DFT results

Task: estimate the BEEF-vdW result for the (10-11) surface of RaAs2O6 [P-31m] (10.4 Å film).
Answer: calculated band gap 3.09 eV